DFT results

| compound | system | functional | remark | activation barrier (from the adsorbed state) [eV] | overall barrier (largest rise from any state to a later one, desorption included) [eV] |
|---|---|---|---|---|---|
| a-SiO2 with 4.1 surface OH sites per nm² | etch step (*O)SiF3 + HCl(g) + NH3(g) → *OH + NH3(g) + SiClF3(g) (HCl breaking the last Si-O back bond, with NH3 as the proton's relay; once the site has reacted with 2 HF), initial coordination shell of the reacting Si: 3 F at 1.56, 1.57 and 1.57 Å plus 1 O at 1.60 Å, scissile bond 1.60 Å, supercell area 1.45 nm² | HSE06-D3(BJ)//r2SCAN+rVV10 | r2SCAN+rVV10 missed its lab check on barriers; a barrierless path may exist; a higher saddle may lie on the way; a proton is already shared or passed in the adsorbed state; one patch of a glass that a learned potential made; one site of one small amorphous model; the saddle covers only a later part of the step; the surface is metastable, as it has a lower form | 1.33 | 2.07 |